Q: What does PBE+D3 give for GeSiN2O (space group Cm) (remark: doubtful: it includes the strain energy of another functional's geometry)?
A: The energy difference ΔE with respect to the P21 ordered configuration is 1.654 meV atom⁻¹.

Q: What does PBE give for triclinic ordered Ge0.5Si0.5O2 (space group No. 1) (C2 configuration, 25% heteroatomic pairs)?
A: The energy difference ΔE with respect to the P21 ordered configuration is -22.56 meV atom⁻¹.